formula & system & functional & remark & result \\
\hline
an isolated pair of neutral Kr and Zr atoms & lowest electronic state found, spin-unrestricted & scalar-relativistic CCSD(T) & unlike r2SCAN's & 2M_S at R = 1.3 Å 2; 2M_S at R = 1.4 Å 2; 2M_S at R = 1.5 Å 2; 2M_S at R = 1.6 Å 2; 2M_S at R = 2.2 Å 2; 2M_S at R = 2.4 Å 2 \\
Cr–Pb pair (neutral atoms, isolated) & lowest electronic state found, spin-unrestricted & scalar-relativistic r²SCAN & - & 2M_S at R = 0.3 Å 2; 2M_S at R = 0.35 Å 0.00; 2M_S at R = 0.4 Å 0.00; 2M_S at R = 0.45 Å 0.00; 2M_S at R = 0.6 Å 0.00; 2M_S at R = 0.7 Å 0.00 \\
Se–In pair (neutral atoms, isolated) & lowest electronic state found, spin-unrestricted & scalar-relativistic Hartree-Fock & the basis may hold a barely bound electron too tightly; unlike r2SCAN's & 2M_S at R = 0.4 Å 3 \\
Te–W pair (neutral atoms, isolated) & lowest electronic state found, spin-unrestricted & scalar-relativistic CCSD(T) & less sure, as one determinant describes the pair poorly; unlike r2SCAN's & 2M_S at R = 2 Å 2; 2M_S at R = 2.2 Å 2 \\
an isolated pair of neutral Cu and Cd atoms & lowest electronic state found, spin-unrestricted & scalar-relativistic CCSD(T) & unlike r2SCAN's & 2M_S at R = 0.8 Å 1 \\
Ar–La pair (neutral atoms, isolated) & lowest electronic state found, spin-unrestricted & scalar-relativistic r²SCAN & - & 2M_S at R = 0.8 Å 1; 2M_S at R = 0.9 Å 1; 2M_S at R = 1 Å 3; 2M_S at R = 1.1 Å 5; 2M_S at R = 1.2 Å 5; 2M_S at R = 1.3 Å 3 \\
Mn–Pd pair (neutral atoms, isolated) & lowest electronic state found, spin-unrestricted & scalar-relativistic r²SCAN & spin-contaminated, so the true ground state's may differ & 2M_S at R = 1 Å 1 \\
Nb–Pd pair (neutral atoms, isolated) & lowest electronic state found, spin-unrestricted & scalar-relativistic CCSD(T) & unlike r2SCAN's & 2M_S at R = 0.45 Å 3; 2M_S at R = 0.5 Å 3 \\
Be–Sr pair (neutral atoms, isolated) & lowest electronic state found, spin-unrestricted & scalar-relativistic r²SCAN & spin-contaminated, so the true ground state's may differ & 2M_S at R = 1.4 Å 2; 2M_S at R = 1.5 Å 2; 2M_S at R = 1.6 Å 2; 2M_S at R = 1.8 Å 2; 2M_S at R = 2.8 Å 0.00; 2M_S at R = 3 Å 0.00 \\
Ga–Sn pair (neutral atoms, isolated) & lowest electronic state found, spin-unrestricted & scalar-relativistic Hartree-Fock & unlike r2SCAN's & 2M_S at R = 0.35 Å 3; 2M_S at R = 2 Å 3 \\
Ti–Pb pair (neutral atoms, isolated) & lowest electronic state found, spin-unrestricted & scalar-relativistic MP2 & unlike r2SCAN's & 2M_S at R = 1.5 Å 0.00; 2M_S at R = 1.8 Å 0.00; 2M_S at R = 2 Å 0.00; 2M_S at R = 2.2 Å 2 \\
isolated neutral K–K atom pair & lowest electronic state found, spin-unrestricted & scalar-relativistic LDA & unlike r2SCAN's & 2M_S at R = 0.2 Å 0.00; 2M_S at R = 0.25 Å 0.00 \\